{"formula": "gas-phase reaction Ge(NiPr2)4 → Ge(NiPr2)3 + NiPr2", "xc": "a collision-limit estimate on ωB97M(2)//PBE0-D3(BJ)", "remark": "not checked against measurements", "log10 of an upper bound on the high-pressure rate constant in s⁻¹ (200 °C)": -3.7, "log10 of an upper bound on the high-pressure rate constant in s⁻¹ (300 °C)": 0.7, "log10 of an upper bound on the high-pressure rate constant in s⁻¹ (400 °C)": 3.7}
{"formula": "the gas-phase reaction Ru(CO)4(PH3) → Ru(CO)4 + PH3", "xc": "a collision-limit estimate on ωB97M-V//PBE0-D3(BJ)", "remark": "not checked against measurements", "log10 of an upper bound on the high-pressure rate constant in s⁻¹ (200 °C)": 4.3, "log10 of an upper bound on the high-pressure rate constant in s⁻¹ (300 °C)": 6.6, "log10 of an upper bound on the high-pressure rate constant in s⁻¹ (400 °C)": 8.2}
{"formula": "gas-phase reaction ZnMe(iPr) → ZnMe + iPr", "xc": "a collision-limit estimate on ωB97M(2)//PBE0-D3(BJ)", "remark": "not checked against measurements", "log10 of an upper bound on the high-pressure rate constant in s⁻¹ (200 °C)": -11.0, "log10 of an upper bound on the high-pressure rate constant in s⁻¹ (300 °C)": -5.8, "log10 of an upper bound on the high-pressure rate constant in s⁻¹ (400 °C)": -2.2}
{"formula": "the gas-phase reaction Ti(NMe2)(OiPr)3 → Ti(NMe2)(OiPr)2 + OiPr", "xc": "a collision-limit estimate on CCSD(T)//PBE0-D3(BJ)", "remark": "not checked against measurements", "log10 of an upper bound on the high-pressure rate constant in s⁻¹ (200 °C)": -27.0, "log10 of an upper bound on the high-pressure rate constant in s⁻¹ (300 °C)": -18.6, "log10 of an upper bound on the high-pressure rate constant in s⁻¹ (400 °C)": -12.8}
{"formula": "gas-phase reaction ZnMe(SiMe3) → ZnMe + SiMe3", "xc": "a collision-limit estimate on CCSD(T)//PBE0-D3(BJ)", "remark": "not checked against measurements", "log10 of an upper bound on the high-pressure rate constant in s⁻¹ (200 °C)": -14.1, "log10 of an upper bound on the high-pressure rate constant in s⁻¹ (300 °C)": -8.5, "log10 of an upper bound on the high-pressure rate constant in s⁻¹ (400 °C)": -4.6}
{"formula": "the gas-phase reaction ZrCl3 → ZrCl2 + Cl", "xc": "a collision-limit estimate on ωB97M-V//PBE0-D3(BJ)", "remark": "not checked against measurements; a ground state's spin is unsure", "log10 of an upper bound on the high-pressure rate constant in s⁻¹ (200 °C)": -39.7, "log10 of an upper bound on the high-pressure rate constant in s⁻¹ (300 °C)": -29.8, "log10 of an upper bound on the high-pressure rate constant in s⁻¹ (400 °C)": -22.9}
{"formula": "gas-phase reaction Si(OMe)3(acac) → Si(OMe)2(acac) + OMe", "case": "acac: acetylacetonato", "xc": "a collision-limit estimate on PBE0-D3(BJ)", "remark": "not checked against measurements", "log10 of an upper bound on the high-pressure rate constant in s⁻¹ (200 °C)": -10.1, "log10 of an upper bound on the high-pressure rate constant in s⁻¹ (300 °C)": -4.9, "log10 of an upper bound on the high-pressure rate constant in s⁻¹ (400 °C)": -1.3}
{"formula": "gas-phase reaction InCl3(PH3) → InCl3 + PH3", "xc": "a collision-limit estimate on ωB97M-V//PBE0-D3(BJ)", "remark": "not checked against measurements", "log10 of an upper bound on the high-pressure rate constant in s⁻¹ (200 °C)": 9.7, "log10 of an upper bound on the high-pressure rate constant in s⁻¹ (300 °C)": 10.9, "log10 of an upper bound on the high-pressure rate constant in s⁻¹ (400 °C)": 11.8}
{"formula": "gas-phase reaction Ta(NEt)(OMe)3 → Ta(NEt)(OMe)2 + OMe", "xc": "a collision-limit estimate on r2SCAN-D4//PBE0-D3(BJ)", "remark": "not checked against measurements", "log10 of an upper bound on the high-pressure rate constant in s⁻¹ (200 °C)": -30.3, "log10 of an upper bound on the high-pressure rate constant in s⁻¹ (300 °C)": -21.5, "log10 of an upper bound on the high-pressure rate constant in s⁻¹ (400 °C)": -15.4}
{"formula": "gas-phase reaction MoCl4(NMe2) → MoCl3(NMe2) + Cl", "xc": "a collision-limit estimate on ωB97M(2)//PBE0-D3(BJ)", "remark": "not checked against measurements", "log10 of an upper bound on the high-pressure rate constant in s⁻¹ (200 °C)": -9.1, "log10 of an upper bound on the high-pressure rate constant in s⁻¹ (300 °C)": -4.6, "log10 of an upper bound on the high-pressure rate constant in s⁻¹ (400 °C)": -1.5}
{"formula": "the gas-phase reaction ZnMe(NHMe) → ZnMe + NHMe", "xc": "a collision-limit estimate on ωB97M-V//PBE0-D3(BJ)", "remark": "not checked against measurements", "log10 of an upper bound on the high-pressure rate constant in s⁻¹ (200 °C)": -17.3, "log10 of an upper bound on the high-pressure rate constant in s⁻¹ (300 °C)": -11.2, "log10 of an upper bound on the high-pressure rate constant in s⁻¹ (400 °C)": -6.9}
{"formula": "the gas-phase reaction TaCl4(NEt2) → TaCl4 + NEt2", "xc": "a collision-limit estimate on ωB97M-V//PBE0-D3(BJ)", "remark": "not checked against measurements", "log10 of an upper bound on the high-pressure rate constant in s⁻¹ (200 °C)": -13.0, "log10 of an upper bound on the high-pressure rate constant in s⁻¹ (300 °C)": -7.2, "log10 of an upper bound on the high-pressure rate constant in s⁻¹ (400 °C)": -3.2}
{"formula": "gas-phase reaction P(SiH3)Cl2 → PCl2 + SiH3", "xc": "a collision-limit estimate on ωB97M(2)//PBE0-D3(BJ)", "remark": "not checked against measurements", "log10 of an upper bound on the high-pressure rate constant in s⁻¹ (200 °C)": -10.1, "log10 of an upper bound on the high-pressure rate constant in s⁻¹ (300 °C)": -5.2, "log10 of an upper bound on the high-pressure rate constant in s⁻¹ (400 °C)": -1.8}
{"formula": "the gas-phase reaction Lu(OMe)3 → Lu(OMe)2 + OMe", "xc": "a collision-limit estimate on ωB97M-V//PBE0-D3(BJ)", "remark": "not checked against measurements", "log10 of an upper bound on the high-pressure rate constant in s⁻¹ (200 °C)": -31.5, "log10 of an upper bound on the high-pressure rate constant in s⁻¹ (300 °C)": -22.9, "log10 of an upper bound on the high-pressure rate constant in s⁻¹ (400 °C)": -16.9}
{"formula": "gas-phase reaction CH3I → CH2I + H", "xc": "a collision-limit estimate on CCSD(T)//PBE0-D3(BJ)", "remark": "not checked against measurements", "log10 of an upper bound on the high-pressure rate constant in s⁻¹ (200 °C)": -29.2, "log10 of an upper bound on the high-pressure rate constant in s⁻¹ (300 °C)": -21.0, "log10 of an upper bound on the high-pressure rate constant in s⁻¹ (400 °C)": -15.3}
{"formula": "the gas-phase reaction Zr(NMe2)3(NEt2) → Zr(NMe2)3 + NEt2", "xc": "a collision-limit estimate on CCSD(T)//PBE0-D3(BJ)", "remark": "not checked against measurements", "log10 of an upper bound on the high-pressure rate constant in s⁻¹ (200 °C)": -21.5, "log10 of an upper bound on the high-pressure rate constant in s⁻¹ (300 °C)": -14.3, "log10 of an upper bound on the high-pressure rate constant in s⁻¹ (400 °C)": -9.2}
{"formula": "the gas-phase reaction SnCl2(thf) → SnCl2 + THF", "case": "thf: tetrahydrofuran", "xc": "a collision-limit estimate on ωB97M(2)//PBE0-D3(BJ)", "remark": "not checked against measurements", "log10 of an upper bound on the high-pressure rate constant in s⁻¹ (200 °C)": 8.9, "log10 of an upper bound on the high-pressure rate constant in s⁻¹ (300 °C)": 10.6, "log10 of an upper bound on the high-pressure rate constant in s⁻¹ (400 °C)": 11.7}
{"formula": "gas-phase reaction Ru(PhEt)(dmbd) → Ru(dmbd) + PhEt", "case": "PhEt: ethylbenzene, dmbd: 2,3-dimethylbutadiene", "xc": "a collision-limit estimate on ωB97M(2)//PBE0-D3(BJ)", "remark": "not checked against measurements; far from the other functionals", "log10 of an upper bound on the high-pressure rate constant in s⁻¹ (200 °C)": -19.2, "log10 of an upper bound on the high-pressure rate constant in s⁻¹ (300 °C)": -12.3, "log10 of an upper bound on the high-pressure rate constant in s⁻¹ (400 °C)": -7.4}
{"formula": "gas-phase reaction ZrCl4(SMe2) → ZrCl4 + Me2S", "xc": "a collision-limit estimate on ωB97M(2)//PBE0-D3(BJ)", "remark": "not checked against measurements", "log10 of an upper bound on the high-pressure rate constant in s⁻¹ (200 °C)": 9.4, "log10 of an upper bound on the high-pressure rate constant in s⁻¹ (300 °C)": 10.9, "log10 of an upper bound on the high-pressure rate constant in s⁻¹ (400 °C)": 11.9}
{"formula": "gas-phase reaction Ga(C5Me5) → Ga + C5Me5", "xc": "a collision-limit estimate on PBE0-D3(BJ)", "remark": "not checked against measurements", "log10 of an upper bound on the high-pressure rate constant in s⁻¹ (200 °C)": -16.9, "log10 of an upper bound on the high-pressure rate constant in s⁻¹ (300 °C)": -10.8, "log10 of an upper bound on the high-pressure rate constant in s⁻¹ (400 °C)": -6.5}
{"formula": "the gas-phase reaction SiMe3(hfac) → SiMe3 + hfac", "case": "hfac: hexafluoroacetylacetonato", "xc": "a collision-limit estimate on ωB97M-V//PBE0-D3(BJ)", "remark": "not checked against measurements", "log10 of an upper bound on the high-pressure rate constant in s⁻¹ (200 °C)": -30.1, "log10 of an upper bound on the high-pressure rate constant in s⁻¹ (300 °C)": -21.3, "log10 of an upper bound on the high-pressure rate constant in s⁻¹ (400 °C)": -15.1}
{"formula": "gas-phase reaction [AlH2(NMe2)]2 → 2 AlH2(NMe2)", "xc": "a collision-limit estimate on CCSD(T)//PBE0-D3(BJ)", "remark": "not checked against measurements", "log10 of an upper bound on the high-pressure rate constant in s⁻¹ (200 °C)": -5.7, "log10 of an upper bound on the high-pressure rate constant in s⁻¹ (300 °C)": -1.4, "log10 of an upper bound on the high-pressure rate constant in s⁻¹ (400 °C)": 1.7}
{"formula": "gas-phase reaction MnEt(CO)5 → Mn(CO)5 + Et", "xc": "a collision-limit estimate on r2SCAN-D4//PBE0-D3(BJ)", "remark": "not checked against measurements", "log10 of an upper bound on the high-pressure rate constant in s⁻¹ (200 °C)": 2.6, "log10 of an upper bound on the high-pressure rate constant in s⁻¹ (300 °C)": 5.6, "log10 of an upper bound on the high-pressure rate constant in s⁻¹ (400 °C)": 7.7}
{"formula": "the gas-phase reaction SnH3(NMe2) → SnH2(NMe2) + H", "xc": "a collision-limit estimate on PBE0-D3(BJ)", "remark": "not checked against measurements", "log10 of an upper bound on the high-pressure rate constant in s⁻¹ (200 °C)": -14.2, "log10 of an upper bound on the high-pressure rate constant in s⁻¹ (300 °C)": -8.8, "log10 of an upper bound on the high-pressure rate constant in s⁻¹ (400 °C)": -5.0}
{"formula": "the gas-phase reaction LaCp2I → LaCp2 + I", "xc": "a collision-limit estimate on PBE0-D3(BJ)", "remark": "not checked against measurements", "log10 of an upper bound on the high-pressure rate constant in s⁻¹ (200 °C)": -27.4, "log10 of an upper bound on the high-pressure rate constant in s⁻¹ (300 °C)": -19.9, "log10 of an upper bound on the high-pressure rate constant in s⁻¹ (400 °C)": -14.6}
{"formula": "gas-phase reaction AlCl(NH2)2 → AlCl(NH2) + NH2", "xc": "a collision-limit estimate on ωB97M(2)//PBE0-D3(BJ)", "remark": "not checked against measurements", "log10 of an upper bound on the high-pressure rate constant in s⁻¹ (200 °C)": -31.1, "log10 of an upper bound on the high-pressure rate constant in s⁻¹ (300 °C)": -22.5, "log10 of an upper bound on the high-pressure rate constant in s⁻¹ (400 °C)": -16.5}
{"formula": "gas-phase reaction Zn(nacnac)2 → Zn(nacnac) + nacnac", "case": "nacnac: N,N'-dimethyl-2,4-pentanediiminato", "xc": "a collision-limit estimate on ωB97M(2)//PBE0-D3(BJ)", "remark": "not checked against measurements", "log10 of an upper bound on the high-pressure rate constant in s⁻¹ (200 °C)": -24.0, "log10 of an upper bound on the high-pressure rate constant in s⁻¹ (300 °C)": -16.1, "log10 of an upper bound on the high-pressure rate constant in s⁻¹ (400 °C)": -10.5}
{"formula": "the gas-phase reaction Ni(CO)3(NMe3) → Ni(CO)3 + NMe3", "xc": "a collision-limit estimate on ωB97M-V//PBE0-D3(BJ)", "remark": "not checked against measurements; unsure, as CCSD(T) disagrees", "log10 of an upper bound on the high-pressure rate constant in s⁻¹ (200 °C)": 11.5, "log10 of an upper bound on the high-pressure rate constant in s⁻¹ (300 °C)": 12.8}
{"formula": "gas-phase reaction MoBr5 → MoBr4 + Br", "xc": "a collision-limit estimate on PBE0-D3(BJ)", "remark": "not checked against measurements", "log10 of an upper bound on the high-pressure rate constant in s⁻¹ (200 °C)": 2.5, "log10 of an upper bound on the high-pressure rate constant in s⁻¹ (300 °C)": 4.8, "log10 of an upper bound on the high-pressure rate constant in s⁻¹ (400 °C)": 6.3}
{"formula": "gas-phase reaction Ta(CF3)F4 → Ta(CF3)F3 + F", "xc": "a collision-limit estimate on r2SCAN-D4//PBE0-D3(BJ)", "remark": "not checked against measurements", "log10 of an upper bound on the high-pressure rate constant in s⁻¹ (200 °C)": -46.8, "log10 of an upper bound on the high-pressure rate constant in s⁻¹ (300 °C)": -35.6, "log10 of an upper bound on the high-pressure rate constant in s⁻¹ (400 °C)": -27.7}
{"formula": "gas-phase reaction ZrEt(OMe)3 → ZrEt(OMe)2 + OMe", "xc": "a collision-limit estimate on ωB97M-V//PBE0-D3(BJ)", "remark": "not checked against measurements", "log10 of an upper bound on the high-pressure rate constant in s⁻¹ (200 °C)": -35.0, "log10 of an upper bound on the high-pressure rate constant in s⁻¹ (300 °C)": -25.6, "log10 of an upper bound on the high-pressure rate constant in s⁻¹ (400 °C)": -18.9}
{"formula": "gas-phase reaction Co(allyl)(CO)3 → Co(CO)3 + allyl", "xc": "a collision-limit estimate on PBE0-D3(BJ)", "remark": "not checked against measurements", "log10 of an upper bound on the high-pressure rate constant in s⁻¹ (200 °C)": -2.6, "log10 of an upper bound on the high-pressure rate constant in s⁻¹ (300 °C)": 1.4, "log10 of an upper bound on the high-pressure rate constant in s⁻¹ (400 °C)": 4.1}